Relaxed structures from a DFT study of the etch step *TiF + *O + HF(g) + H2O(g) → *TiF-F + *O-H + H2O(g), where F is shared with Ti (HF splitting its H-F bond over TiF and O, with H2O as the proton's relay) on fluorinated anatase TiO2(101), with 5.2 terminal F and 5.2 bridging F per nm²

They can include metastable forms, forms that only their symmetry keeps from distorting, and reference structures, such as a clean host or a free molecule. Many lattices were held, and may come from another functional. Learned potentials proposed many of the starting structures, and made any amorphous part.

A slab (25 F, 3 H, 85 O and 48 Ti atoms), relaxed in r2SCAN+rVV10 with the first 42 atoms held:
161
Lattice="11.3252 0 0 0 10.2475 0 0 0 32.5" pbc="T T F"
F 3.767 3.546 6.002
F 7.538 3.544 6.001
F 11.314 3.545 6
F 1.879 8.669 6.002
F 5.65 8.667 6.001
F 9.429 8.669 6.001
F 3.764 1.224 7.089
F 7.542 1.224 7.09
F 11.317 1.224 7.089
F 1.877 6.347 7.089
F 5.652 6.347 7.089
F 9.429 6.348 7.089
Ti 3.766 3.128 7.697
Ti 7.542 3.128 7.697
Ti 11.317 3.127 7.695
Ti 1.878 8.25 7.697
Ti 5.652 8.25 7.697
Ti 9.428 8.251 7.696
O 1.878 3.411 7.979
O 5.653 3.412 7.982
O 9.428 3.411 7.98
O 3.765 8.535 7.982
O 7.541 8.535 7.98
O 11.316 8.536 7.98
O 3.765 4.921 8.495
O 7.541 4.921 8.493
O 11.316 4.92 8.493
O 1.878 10.044 8.495
O 5.653 10.044 8.493
O 9.428 10.045 8.494
Ti 3.766 0.142 8.724
Ti 7.541 0.141 8.724
Ti 11.317 0.142 8.724
Ti 1.879 5.265 8.725
Ti 5.654 5.265 8.725
Ti 9.43 5.266 8.725
O 3.767 1.957 9.402
O 7.542 1.957 9.403
O 11.316 1.958 9.403
O 1.879 7.081 9.402
O 5.655 7.081 9.403
O 9.43 7.081 9.403
O 1.879 4.926 10.564
O 5.654 4.927 10.57
O 9.428 4.926 10.564
O 3.769 10.047 10.569
O 7.538 10.046 10.569
O 11.316 10.047 10.568
Ti 3.772 1.677 11.266
Ti 7.535 1.677 11.266
Ti 11.316 1.676 11.264
Ti 1.88 6.803 11.265
Ti 5.654 6.795 11.273
Ti 9.428 6.803 11.264
O 1.88 2.017 11.468
O 5.654 2.016 11.472
O 9.427 2.017 11.468
O 3.768 7.149 11.465
O 7.54 7.148 11.465
O 11.317 7.145 11.469
O 3.77 3.509 12.018
O 7.537 3.509 12.018
O 11.316 3.51 12.019
O 1.88 8.633 12.03
O 5.654 8.632 12.039
O 9.428 8.633 12.03
Ti 1.881 3.852 12.212
Ti 5.653 3.869 12.227
Ti 9.426 3.852 12.211
Ti 3.768 8.984 12.22
Ti 7.54 8.984 12.219
Ti 11.316 8.979 12.224
O 3.767 0.585 12.911
O 7.541 0.585 12.911
O 11.316 0.588 12.908
O 1.891 5.713 12.898
O 5.654 5.708 12.918
O 9.417 5.713 12.898
O 1.888 3.554 14.079
O 5.653 3.552 14.1
O 9.418 3.554 14.079
O 3.762 8.676 14.104
O 7.545 8.675 14.104
O 11.316 8.677 14.1
Ti 3.773 0.293 14.787
Ti 7.534 0.294 14.787
Ti 11.316 0.285 14.776
Ti 1.875 5.422 14.766
Ti 5.653 5.386 14.816
Ti 9.432 5.422 14.766
O 11.316 5.809 14.918
O 1.879 0.635 14.978
O 5.653 0.633 14.978
O 9.428 0.635 14.978
O 3.763 5.758 14.987
O 7.544 5.758 14.986
O 3.767 2.128 15.529
O 7.54 2.128 15.528
O 11.316 2.115 15.544
O 5.653 7.241 15.537
O 1.886 7.244 15.576
O 9.421 7.243 15.577
Ti 1.876 2.468 15.727
Ti 9.43 2.468 15.726
Ti 3.771 7.597 15.733
Ti 7.536 7.597 15.732
Ti 5.653 2.482 15.756
Ti 11.316 7.591 15.76
O 1.781 4.347 16.384
O 9.525 4.347 16.385
O 3.776 9.472 16.443
O 7.53 9.472 16.442
O 11.316 9.475 16.432
O 5.653 4.318 16.452
O 1.923 2.222 17.603
O 5.654 2.161 17.611
O 9.381 2.222 17.602
O 3.825 7.317 17.622
O 7.479 7.318 17.622
O 11.316 7.326 17.626
Ti 1.874 4.069 18.225
Ti 9.432 4.07 18.225
O 3.735 4.555 18.229
O 7.569 4.554 18.23
Ti 3.791 9.205 18.294
Ti 7.515 9.206 18.293
Ti 11.316 9.179 18.268
Ti 5.653 3.963 18.356
O 11.315 4.444 18.45
O 1.872 9.504 18.527
O 9.434 9.504 18.524
O 5.653 9.555 18.586
O 3.752 0.713 19.05
O 11.315 0.793 18.995
O 7.553 0.713 19.05
O 1.877 5.893 19.098
O 9.428 5.892 19.093
O 5.653 5.755 19.196
Ti 3.749 6.194 19.203
Ti 7.553 6.196 19.2
Ti 1.88 1.07 19.303
Ti 9.428 1.07 19.302
Ti 11.313 6.189 19.348
Ti 5.653 1.195 19.375
F 4.558 2.909 19.751
F 6.749 2.909 19.758
F 1.832 3.007 19.87
F 9.474 3.006 19.87
F 3.768 8.059 19.917
F 7.542 8.062 19.914
F 11.313 8.088 19.925
F 1.862 0.717 21.016
F 9.443 0.715 21.014
F 3.761 5.646 20.991
F 7.547 5.66 20.992
F 11.311 5.748 21.041
F 5.65 0.87 21.103
H 5.668 3.508 21.44
H 4.835 4.872 21.613
H 6.481 4.884 21.616
O 5.661 4.356 21.932

A slab (25 F, 3 H, 85 O and 48 Ti atoms), relaxed in r2SCAN+rVV10 with the first 42 atoms held:
161
Lattice="11.3252 0 0 0 10.2475 0 0 0 32.5" pbc="T T F"
F 3.767 3.546 6.002
F 7.538 3.544 6.001
F 11.314 3.545 6
F 1.879 8.669 6.002
F 5.65 8.667 6.001
F 9.429 8.669 6.001
F 3.764 1.224 7.089
F 7.542 1.224 7.09
F 11.317 1.224 7.089
F 1.877 6.347 7.089
F 5.652 6.347 7.089
F 9.429 6.348 7.089
Ti 3.766 3.128 7.697
Ti 7.542 3.128 7.697
Ti 11.317 3.127 7.695
Ti 1.878 8.25 7.697
Ti 5.652 8.25 7.697
Ti 9.428 8.251 7.696
O 1.878 3.411 7.979
O 5.653 3.412 7.982
O 9.428 3.411 7.98
O 3.765 8.535 7.982
O 7.541 8.535 7.98
O 11.316 8.536 7.98
O 3.765 4.921 8.495
O 7.541 4.921 8.493
O 11.316 4.92 8.493
O 1.878 10.044 8.495
O 5.653 10.044 8.493
O 9.428 10.045 8.494
Ti 3.766 0.142 8.724
Ti 7.541 0.141 8.724
Ti 11.317 0.142 8.724
Ti 1.879 5.265 8.725
Ti 5.654 5.265 8.725
Ti 9.43 5.266 8.725
O 3.767 1.957 9.402
O 7.542 1.957 9.403
O 11.316 1.958 9.403
O 1.879 7.081 9.402
O 5.655 7.081 9.403
O 9.43 7.081 9.403
O 1.88 4.926 10.565
O 5.653 4.926 10.571
O 9.427 4.926 10.564
O 3.768 10.047 10.569
O 7.538 10.047 10.569
O 11.315 10.048 10.566
Ti 3.773 1.672 11.265
Ti 7.534 1.672 11.265
Ti 11.316 1.678 11.264
Ti 1.881 6.805 11.264
Ti 5.654 6.796 11.274
Ti 9.426 6.805 11.263
O 1.881 2.018 11.468
O 5.654 2.017 11.47
O 9.426 2.018 11.468
O 3.768 7.147 11.466
O 7.539 7.147 11.466
O 11.316 7.144 11.469
O 3.771 3.509 12.021
O 7.536 3.509 12.021
O 11.316 3.51 12.018
O 1.88 8.634 12.028
O 5.654 8.63 12.039
O 9.428 8.634 12.028
Ti 1.882 3.851 12.209
Ti 5.653 3.871 12.223
Ti 9.424 3.851 12.209
Ti 3.768 8.981 12.23
Ti 7.539 8.98 12.23
Ti 11.316 8.98 12.219
O 3.771 0.584 12.912
O 7.535 0.583 12.911
O 11.316 0.589 12.903
O 1.892 5.716 12.899
O 5.653 5.705 12.921
O 9.413 5.716 12.898
O 1.884 3.556 14.078
O 5.653 3.551 14.106
O 9.421 3.556 14.077
O 3.761 8.674 14.107
O 7.544 8.674 14.107
O 11.316 8.679 14.095
Ti 3.776 0.282 14.785
Ti 7.53 0.283 14.785
Ti 11.315 0.29 14.773
Ti 1.879 5.43 14.763
Ti 5.652 5.384 14.82
Ti 9.426 5.431 14.762
O 11.315 5.809 14.923
O 1.881 0.639 14.967
O 5.653 0.627 14.989
O 9.425 0.639 14.965
O 3.765 5.753 14.998
O 7.54 5.753 14.998
O 3.771 2.125 15.53
O 7.534 2.126 15.526
O 11.315 2.116 15.548
O 5.652 7.245 15.517
O 1.891 7.243 15.586
O 9.414 7.243 15.587
Ti 1.881 2.464 15.713
Ti 5.653 2.487 15.748
Ti 9.424 2.464 15.713
Ti 11.315 7.597 15.749
Ti 3.778 7.589 15.766
Ti 7.527 7.589 15.767
O 1.802 4.347 16.38
O 9.502 4.346 16.379
O 3.763 9.469 16.445
O 7.542 9.47 16.444
O 11.314 9.487 16.42
O 5.652 4.316 16.471
O 1.943 2.223 17.595
O 5.656 2.16 17.625
O 9.36 2.222 17.593
O 3.893 7.315 17.643
O 7.407 7.318 17.641
O 11.316 7.346 17.604
Ti 1.884 4.064 18.207
Ti 9.415 4.065 18.205
O 3.772 4.582 18.281
O 7.528 4.578 18.28
Ti 3.797 9.208 18.296
Ti 7.506 9.209 18.295
Ti 11.314 9.196 18.259
Ti 5.651 3.895 18.369
O 11.314 4.414 18.448
O 1.871 9.51 18.517
O 9.432 9.509 18.518
O 5.651 9.569 18.581
O 11.314 0.807 18.972
O 1.852 5.928 18.976
O 9.449 5.931 18.96
O 3.75 0.701 19.08
O 7.552 0.703 19.078
Ti 1.879 1.072 19.302
Ti 9.422 1.072 19.301
Ti 3.672 6.205 19.281
Ti 7.628 6.206 19.283
Ti 11.31 6.193 19.293
Ti 5.651 1.187 19.442
O 5.652 5.658 19.593
F 4.553 2.867 19.753
F 6.748 2.869 19.768
F 1.847 3.014 19.862
F 9.455 3.014 19.86
F 3.757 8.084 19.928
F 7.545 8.086 19.926
F 11.312 8.088 19.902
H 5.656 5.284 20.621
F 1.821 0.723 21.014
F 9.477 0.723 21.013
F 3.463 5.732 20.987
F 7.852 5.74 20.98
F 11.296 5.754 20.985
F 5.654 0.767 21.139
H 6.336 4.001 21.896
O 5.656 4.688 21.882
H 4.802 4.253 22

A slab (25 F, 3 H, 85 O and 48 Ti atoms), relaxed in r2SCAN+rVV10 with the first 42 atoms held:
161
Lattice="11.3252 0 0 0 10.2475 0 0 0 32.5" pbc="T T F"
F 3.767 3.546 6.002
F 7.538 3.544 6.002
F 11.314 3.545 6
F 1.879 8.669 6.002
F 5.65 8.667 6.001
F 9.429 8.669 6.001
F 3.764 1.224 7.089
F 7.542 1.224 7.09
F 11.317 1.224 7.089
F 1.877 6.347 7.089
F 5.652 6.347 7.089
F 9.429 6.348 7.089
Ti 3.766 3.128 7.697
Ti 7.542 3.128 7.697
Ti 11.317 3.127 7.695
Ti 1.878 8.25 7.697
Ti 5.652 8.25 7.697
Ti 9.428 8.251 7.696
O 1.878 3.411 7.979
O 5.653 3.412 7.982
O 9.428 3.411 7.98
O 3.765 8.535 7.982
O 7.541 8.535 7.98
O 11.316 8.536 7.98
O 3.765 4.921 8.495
O 7.541 4.921 8.493
O 11.316 4.92 8.493
O 1.878 10.044 8.495
O 5.653 10.044 8.493
O 9.428 10.045 8.494
Ti 3.766 0.142 8.724
Ti 7.541 0.141 8.724
Ti 11.317 0.142 8.724
Ti 1.879 5.265 8.725
Ti 5.654 5.265 8.725
Ti 9.43 5.266 8.725
O 3.767 1.957 9.402
O 7.542 1.957 9.403
O 11.316 1.958 9.403
O 1.879 7.081 9.402
O 5.655 7.081 9.403
O 9.43 7.081 9.403
O 1.878 4.925 10.568
O 5.654 4.925 10.568
O 9.428 4.924 10.568
O 3.766 10.049 10.567
O 7.541 10.049 10.567
O 11.316 10.049 10.568
Ti 3.767 1.674 11.263
Ti 7.54 1.675 11.263
Ti 11.317 1.676 11.263
Ti 1.878 6.797 11.264
Ti 5.652 6.798 11.264
Ti 9.427 6.799 11.264
O 1.879 2.018 11.469
O 5.654 2.018 11.469
O 9.428 2.018 11.469
O 3.766 7.14 11.47
O 7.541 7.14 11.47
O 11.317 7.141 11.47
O 3.767 3.508 12.026
O 7.541 3.508 12.025
O 11.316 3.508 12.023
O 1.879 8.633 12.023
O 5.653 8.631 12.021
O 9.429 8.631 12.022
Ti 1.88 3.852 12.225
Ti 5.654 3.855 12.225
Ti 9.43 3.852 12.221
Ti 3.765 8.976 12.224
Ti 7.539 8.976 12.223
Ti 11.316 8.976 12.22
O 3.767 0.586 12.908
O 7.54 0.587 12.907
O 11.317 0.588 12.907
O 1.879 5.711 12.909
O 5.652 5.711 12.911
O 9.429 5.71 12.908
O 1.876 3.553 14.096
O 5.655 3.554 14.099
O 9.43 3.551 14.095
O 3.767 8.675 14.095
O 7.539 8.675 14.093
O 11.316 8.679 14.095
Ti 3.766 0.281 14.773
Ti 7.539 0.285 14.773
Ti 11.317 0.286 14.772
Ti 1.877 5.407 14.775
Ti 5.651 5.405 14.78
Ti 9.427 5.408 14.774
O 1.879 0.631 14.978
O 5.654 0.63 14.981
O 9.428 0.634 14.975
O 3.765 5.753 14.982
O 7.54 5.752 14.98
O 11.316 5.753 14.981
O 3.766 2.12 15.533
O 7.541 2.119 15.54
O 11.316 2.119 15.542
O 1.878 7.244 15.536
O 5.653 7.243 15.537
O 9.429 7.242 15.535
Ti 9.429 2.456 15.745
Ti 11.318 7.581 15.747
Ti 1.881 2.454 15.755
Ti 5.652 2.458 15.754
Ti 3.767 7.577 15.756
Ti 7.542 7.577 15.75
O 1.884 4.341 16.434
O 5.649 4.344 16.443
O 9.424 4.341 16.428
O 3.761 9.465 16.43
O 7.55 9.462 16.427
O 11.313 9.47 16.431
O 1.886 2.182 17.612
O 5.645 2.182 17.608
O 9.43 2.187 17.613
O 3.767 7.307 17.613
O 7.533 7.305 17.609
O 11.318 7.314 17.605
Ti 1.881 4.031 18.264
Ti 5.65 4.033 18.28
Ti 9.427 4.046 18.26
Ti 3.764 9.146 18.259
Ti 7.539 9.149 18.255
Ti 11.321 9.15 18.259
O 3.766 4.361 18.538
O 7.536 4.367 18.52
O 11.317 4.354 18.513
O 1.878 9.486 18.512
O 5.652 9.482 18.496
O 9.431 9.483 18.517
O 3.769 0.743 19.049
O 7.541 0.751 18.999
O 11.315 0.751 19.036
O 1.871 5.878 19.013
O 9.434 5.884 18.993
O 5.651 5.868 19.088
Ti 1.877 1.03 19.336
Ti 5.651 1.025 19.307
Ti 9.426 1.036 19.288
Ti 7.539 6.155 19.343
Ti 11.316 6.152 19.322
Ti 3.758 6.153 19.362
F 1.871 2.929 19.911
F 5.665 2.907 19.892
F 9.418 2.951 19.906
F 3.775 8.067 19.909
F 7.531 8.064 19.907
F 11.319 8.053 19.907
F 1.871 0.597 21.024
F 5.725 0.594 21.013
F 9.373 0.676 21.011
F 7.676 5.749 21.026
F 11.289 5.716 21.011
F 3.641 5.783 21.045
F 5.569 4.278 22.231
H 7.146 1.618 22.336
H 8.333 2.596 22.261
H 6.282 3.663 22.359
O 7.418 2.518 22.548

A slab (25 F, 3 H, 85 O and 48 Ti atoms), relaxed in r2SCAN+rVV10 with the first 42 atoms held:
161
Lattice="11.3252 0 0 0 10.2475 0 0 0 32.5" pbc="T T F"
F 3.767 3.546 6.002
F 7.538 3.544 6.002
F 11.314 3.545 6
F 1.879 8.669 6.002
F 5.65 8.667 6.001
F 9.429 8.669 6.001
F 3.764 1.224 7.089
F 7.542 1.224 7.09
F 11.317 1.224 7.089
F 1.877 6.347 7.089
F 5.652 6.347 7.089
F 9.429 6.348 7.089
Ti 3.766 3.128 7.697
Ti 7.542 3.128 7.697
Ti 11.317 3.127 7.695
Ti 1.878 8.25 7.697
Ti 5.652 8.25 7.697
Ti 9.428 8.251 7.696
O 1.878 3.411 7.979
O 5.653 3.412 7.982
O 9.428 3.411 7.98
O 3.765 8.535 7.982
O 7.541 8.535 7.98
O 11.316 8.536 7.98
O 3.765 4.921 8.495
O 7.541 4.921 8.493
O 11.316 4.92 8.493
O 1.878 10.044 8.495
O 5.653 10.044 8.493
O 9.428 10.045 8.494
Ti 3.766 0.142 8.724
Ti 7.541 0.141 8.724
Ti 11.317 0.142 8.724
Ti 1.879 5.265 8.725
Ti 5.654 5.265 8.725
Ti 9.43 5.266 8.725
O 3.767 1.957 9.402
O 7.542 1.957 9.403
O 11.316 1.958 9.403
O 1.879 7.081 9.402
O 5.655 7.081 9.403
O 9.43 7.081 9.403
O 1.878 4.925 10.568
O 5.654 4.925 10.569
O 9.428 4.925 10.568
O 3.766 10.05 10.567
O 7.54 10.049 10.567
O 11.316 10.049 10.567
Ti 3.767 1.676 11.263
Ti 7.541 1.676 11.263
Ti 11.316 1.677 11.263
Ti 1.879 6.799 11.265
Ti 5.654 6.799 11.265
Ti 9.428 6.799 11.264
O 1.879 2.019 11.468
O 5.654 2.02 11.469
O 9.428 2.019 11.469
O 3.766 7.142 11.469
O 7.541 7.141 11.469
O 11.316 7.142 11.47
O 3.767 3.509 12.026
O 7.541 3.509 12.027
O 11.316 3.509 12.024
O 1.879 8.633 12.023
O 5.654 8.632 12.023
O 9.428 8.632 12.024
Ti 1.879 3.853 12.223
Ti 5.654 3.856 12.225
Ti 9.428 3.854 12.224
Ti 3.766 8.977 12.223
Ti 7.54 8.977 12.223
Ti 11.316 8.979 12.221
O 3.768 0.588 12.907
O 7.54 0.588 12.907
O 11.316 0.59 12.906
O 1.879 5.712 12.907
O 5.653 5.712 12.91
O 9.427 5.712 12.908
O 1.877 3.555 14.095
O 5.653 3.557 14.1
O 9.431 3.555 14.096
O 3.767 8.679 14.094
O 7.539 8.678 14.096
O 11.315 8.681 14.094
Ti 3.767 0.288 14.773
Ti 7.54 0.285 14.773
Ti 11.316 0.291 14.774
Ti 1.878 5.411 14.774
Ti 5.652 5.409 14.78
Ti 9.427 5.41 14.775
O 1.879 0.637 14.975
O 5.654 0.634 14.981
O 9.428 0.635 14.977
O 3.766 5.758 14.979
O 7.54 5.757 14.981
O 11.315 5.758 14.979
O 3.768 2.122 15.539
O 7.54 2.123 15.533
O 11.315 2.122 15.544
O 1.878 7.246 15.537
O 5.653 7.246 15.539
O 9.427 7.245 15.538
Ti 11.315 7.585 15.745
Ti 1.88 2.459 15.75
Ti 5.655 2.461 15.753
Ti 9.426 2.459 15.751
Ti 3.766 7.582 15.752
Ti 7.54 7.581 15.754
O 1.882 4.346 16.428
O 5.653 4.348 16.443
O 9.422 4.344 16.431
O 3.76 9.47 16.427
O 7.546 9.468 16.431
O 11.314 9.474 16.428
O 1.884 2.191 17.609
O 5.664 2.186 17.611
O 9.413 2.188 17.612
O 3.769 7.315 17.611
O 7.534 7.311 17.615
O 11.314 7.32 17.605
Ti 1.88 4.041 18.26
Ti 5.649 4.035 18.278
Ti 9.427 4.041 18.263
Ti 3.762 9.159 18.257
Ti 7.539 9.153 18.26
Ti 11.315 9.161 18.258
O 3.764 4.376 18.52
O 7.537 4.355 18.542
O 11.317 4.37 18.499
O 1.876 9.493 18.509
O 5.653 9.494 18.5
O 9.427 9.493 18.513
O 3.765 0.755 19.032
O 7.54 0.753 19.037
O 11.314 0.759 19.024
O 1.872 5.888 19.01
O 9.429 5.883 19.003
O 5.655 5.872 19.08
Ti 1.874 1.04 19.323
Ti 5.649 1.035 19.315
Ti 9.424 1.04 19.317
Ti 3.762 6.164 19.346
Ti 7.542 6.154 19.348
Ti 11.318 6.161 19.313
F 1.868 2.942 19.904
F 5.596 2.919 19.897
F 9.49 2.943 19.906
F 3.77 8.079 19.904
F 7.531 8.065 19.913
F 11.314 8.064 19.904
F 1.872 0.617 21.016
F 5.678 0.594 21.022
F 9.438 0.611 21.02
F 7.649 5.749 21.036
F 11.3 5.735 21.006
F 3.66 5.791 21.033
O 7.477 2.568 22.028
H 7.183 1.677 22.252
H 6.289 3.669 22.277
F 5.554 4.262 22.364
H 8.319 2.691 22.478

A slab (25 F, 3 H, 85 O and 48 Ti atoms), relaxed in r2SCAN+rVV10 with the first 42 atoms held:
161
Lattice="11.3252 0 0 0 10.2475 0 0 0 32.5" pbc="T T F"
F 3.767 3.546 6.002
F 7.538 3.544 6.001
F 11.314 3.545 6
F 1.879 8.669 6.002
F 5.65 8.667 6.001
F 9.429 8.669 6.001
F 3.764 1.224 7.089
F 7.542 1.224 7.09
F 11.317 1.224 7.089
F 1.877 6.347 7.089
F 5.652 6.347 7.089
F 9.429 6.348 7.089
Ti 3.766 3.128 7.697
Ti 7.542 3.128 7.697
Ti 11.317 3.127 7.695
Ti 1.878 8.25 7.697
Ti 5.652 8.25 7.697
Ti 9.428 8.251 7.696
O 1.878 3.411 7.979
O 5.653 3.412 7.982
O 9.428 3.411 7.98
O 3.765 8.535 7.982
O 7.541 8.535 7.98
O 11.316 8.536 7.98
O 3.765 4.921 8.495
O 7.541 4.921 8.493
O 11.316 4.92 8.493
O 1.878 10.044 8.495
O 5.653 10.044 8.493
O 9.428 10.045 8.494
Ti 3.766 0.142 8.724
Ti 7.541 0.141 8.724
Ti 11.317 0.142 8.724
Ti 1.879 5.265 8.725
Ti 5.654 5.265 8.725
Ti 9.43 5.266 8.725
O 3.767 1.957 9.402
O 7.542 1.957 9.403
O 11.316 1.958 9.403
O 1.879 7.081 9.402
O 5.655 7.081 9.403
O 9.43 7.081 9.403
O 1.88 4.926 10.566
O 5.658 4.927 10.567
O 9.431 4.925 10.568
O 3.763 10.049 10.57
O 7.539 10.048 10.567
O 11.314 10.049 10.568
Ti 3.768 1.673 11.265
Ti 7.545 1.677 11.265
Ti 11.318 1.674 11.264
Ti 1.876 6.804 11.265
Ti 5.648 6.8 11.259
Ti 9.426 6.801 11.264
O 1.881 2.017 11.469
O 5.657 2.017 11.469
O 9.431 2.019 11.471
O 3.762 7.148 11.469
O 7.536 7.144 11.466
O 11.313 7.146 11.469
O 3.769 3.509 12.015
O 7.545 3.508 12.027
O 11.319 3.508 12.025
O 1.875 8.634 12.031
O 5.649 8.634 12.029
O 9.425 8.633 12.025
Ti 5.656 3.845 12.229
Ti 1.883 3.854 12.217
Ti 9.433 3.856 12.225
Ti 3.763 8.984 12.231
Ti 7.536 8.979 12.216
Ti 11.312 8.979 12.229
O 3.777 0.592 12.913
O 7.546 0.585 12.908
O 11.319 0.588 12.909
O 1.867 5.714 12.902
O 5.637 5.713 12.903
O 9.415 5.715 12.907
O 1.902 3.556 14.086
O 5.654 3.554 14.097
O 9.441 3.563 14.1
O 3.754 8.687 14.106
O 7.535 8.674 14.093
O 11.303 8.681 14.102
Ti 3.774 0.296 14.789
Ti 7.552 0.286 14.777
Ti 11.321 0.287 14.78
Ti 1.865 5.426 14.771
Ti 5.633 5.418 14.756
Ti 9.418 5.418 14.775
O 1.885 0.649 14.972
O 5.663 0.637 14.989
O 9.435 0.632 14.984
O 3.75 5.762 14.988
O 7.526 5.768 14.963
O 11.297 5.782 14.962
O 7.554 2.125 15.517
O 11.316 2.124 15.539
O 5.637 7.251 15.533
O 3.777 2.124 15.576
O 1.868 7.25 15.553
O 9.413 7.249 15.561
Ti 1.881 2.474 15.733
Ti 7.524 7.589 15.733
Ti 5.676 2.447 15.779
Ti 9.435 2.464 15.754
Ti 3.752 7.6 15.765
Ti 11.3 7.592 15.769
O 1.78 4.355 16.398
O 5.643 4.353 16.415
O 9.389 4.352 16.438
O 0.016 9.479 16.437
O 3.777 9.481 16.44
O 7.552 9.459 16.426
O 1.873 2.228 17.608
O 5.759 2.217 17.64
O 9.417 2.195 17.615
O 3.77 7.336 17.624
O 7.494 7.289 17.609
O 11.304 7.327 17.627
Ti 5.578 4.04 18.215
Ti 1.833 4.063 18.236
Ti 9.39 4.029 18.268
O 3.692 4.543 18.282
Ti 0.018 9.193 18.279
Ti 3.839 9.239 18.294
Ti 7.524 9.195 18.272
O 11.282 4.402 18.501
O 1.901 9.522 18.538
O 5.681 9.525 18.533
O 9.452 9.504 18.517
O 7.483 4.343 18.558
O 7.563 0.721 19.02
O 0.008 0.783 19.036
O 3.794 0.791 19
O 9.379 5.88 19.018
O 1.834 5.905 19.116
O 5.631 5.865 19.068
Ti 7.49 6.194 19.23
Ti 9.47 1.031 19.343
Ti 1.949 1.065 19.306
Ti 3.699 6.21 19.255
Ti 11.256 6.187 19.333
Ti 5.76 1.15 19.583
F 4.921 2.983 19.778
F 9.459 2.948 19.914
F 1.942 3.009 19.881
F 3.768 8.067 19.924
F 7.557 8.072 19.897
F 11.32 8.086 19.921
F 6.813 2.18 20.818
F 5.35 0.184 20.986
F 9.451 0.604 21.035
F 1.931 0.717 21.021
F 3.863 5.566 20.959
F 7.526 5.807 21.034
F 11.205 5.767 21.031
H 6.21 3.297 21.538
H 5.047 4.486 21.642
H 6.592 4.869 21.744
O 5.913 4.17 22.004

A slab (25 F, 1 H, 84 O and 48 Ti atoms), relaxed in r2SCAN+rVV10 with the first 42 atoms held:
158
Lattice="11.3252 0 0 0 10.2475 0 0 0 32.5" pbc="T T F"
F 3.767 3.546 6.002
F 7.538 3.544 6.001
F 11.314 3.545 6
F 1.879 8.669 6.002
F 5.65 8.667 6.001
F 9.429 8.669 6.001
F 3.764 1.224 7.089
F 7.542 1.224 7.09
F 11.317 1.224 7.089
F 1.877 6.347 7.089
F 5.652 6.347 7.089
F 9.429 6.348 7.089
Ti 3.766 3.128 7.697
Ti 7.542 3.128 7.697
Ti 11.317 3.127 7.695
Ti 1.878 8.25 7.697
Ti 5.652 8.25 7.697
Ti 9.428 8.251 7.696
O 1.878 3.411 7.979
O 5.653 3.412 7.982
O 9.428 3.411 7.98
O 3.765 8.535 7.982
O 7.541 8.535 7.98
O 11.316 8.536 7.98
O 3.765 4.921 8.495
O 7.541 4.921 8.493
O 11.316 4.92 8.493
O 1.878 10.044 8.495
O 5.653 10.044 8.493
O 9.428 10.045 8.494
Ti 3.766 0.142 8.724
Ti 7.541 0.141 8.724
Ti 11.317 0.142 8.724
Ti 1.879 5.265 8.725
Ti 5.654 5.265 8.725
Ti 9.43 5.266 8.725
O 3.767 1.957 9.402
O 7.542 1.957 9.403
O 11.316 1.958 9.403
O 1.879 7.081 9.402
O 5.655 7.081 9.403
O 9.43 7.081 9.403
O 1.889 4.92 10.565
O 5.654 4.925 10.577
O 9.426 4.923 10.566
O 7.542 10.049 10.564
O 11.315 10.05 10.569
O 3.765 10.054 10.569
Ti 3.765 1.682 11.268
Ti 7.549 1.672 11.264
Ti 11.313 1.677 11.263
Ti 1.876 6.805 11.26
Ti 5.65 6.809 11.263
Ti 9.431 6.8 11.265
O 11.315 7.167 11.442
O 1.88 2.031 11.462
O 5.656 2.03 11.478
O 9.429 2.018 11.471
O 3.761 7.141 11.474
O 7.541 7.131 11.473
O 7.546 3.514 12.024
O 11.313 3.502 12.036
O 1.881 8.634 12.039
O 5.651 8.634 12.007
O 9.425 8.633 12.037
O 3.77 3.51 12.064
Ti 1.873 3.859 12.227
Ti 5.663 3.86 12.219
Ti 9.431 3.866 12.232
Ti 3.763 8.984 12.226
Ti 7.54 8.972 12.229
Ti 11.314 8.982 12.226
O 0.003 0.592 12.906
O 3.759 0.595 12.903
O 7.545 0.578 12.901
O 1.807 5.716 12.883
O 5.634 5.721 12.919
O 9.482 5.714 12.9
O 1.863 3.586 14.112
O 5.721 3.593 14.127
O 9.4 3.574 14.111
O 3.8 8.696 14.095
O 7.512 8.656 14.09
O 11.315 8.684 14.103
Ti 3.772 0.317 14.779
Ti 7.561 0.279 14.775
Ti 11.314 0.287 14.774
Ti 5.634 5.429 14.766
Ti 9.415 5.432 14.783
Ti 1.862 5.455 14.75
O 7.543 5.848 14.846
O 3.734 5.912 14.758
O 1.874 0.647 14.993
O 9.451 0.622 14.982
O 5.655 0.681 14.984
O 11.32 5.781 14.979
O 7.576 2.046 15.492
O 3.758 2.122 15.5
O 11.312 2.144 15.542
O 9.43 7.247 15.581
O 1.87 7.265 15.584
Ti 1.876 2.461 15.748
Ti 5.683 2.485 15.736
O 5.65 7.187 15.659
Ti 3.757 7.619 15.741
Ti 9.429 2.479 15.758
Ti 7.539 7.593 15.763
Ti 11.314 7.6 15.775
O 2.048 4.395 16.444
H 3.779 4.416 16.424
O 4.759 4.386 16.392
O 9.465 4.385 16.447
O 3.774 9.49 16.426
O 7.53 9.472 16.424
O 11.321 9.482 16.44
F 6.86 4.105 16.5
O 1.874 2.23 17.613
O 5.634 2.211 17.577
O 9.403 2.23 17.618
O 0 7.333 17.635
O 3.74 7.331 17.613
O 7.587 7.333 17.632
Ti 5.727 4.088 18.177
Ti 1.911 4.058 18.309
Ti 9.454 4.066 18.285
Ti 3.769 9.171 18.266
Ti 7.543 9.181 18.27
Ti 11.317 9.181 18.273
O 0.021 4.423 18.498
O 1.883 9.509 18.513
O 5.655 9.528 18.507
O 9.43 9.516 18.511
O 3.773 4.347 18.655
O 7.602 4.36 18.736
O 5.687 5.899 18.882
O 3.762 0.786 19.018
O 7.544 0.793 19.016
O 11.318 0.773 19.03
O 1.911 5.907 19.076
O 9.452 5.92 19.077
Ti 1.881 1.048 19.331
Ti 5.65 1.087 19.29
Ti 9.429 1.06 19.333
Ti 3.801 6.168 19.329
Ti 0.018 6.194 19.351
Ti 7.574 6.187 19.361
F 5.672 3.023 19.825
F 1.831 2.945 19.929
F 9.571 2.945 19.92
F 0 8.097 19.929
F 3.798 8.098 19.904
F 7.531 8.124 19.915
F 1.888 0.61 21.018
F 9.401 0.62 21.019
F 5.65 0.736 20.998
F 0.019 5.763 21.042
F 3.932 5.827 21.033
F 7.443 5.876 21.07
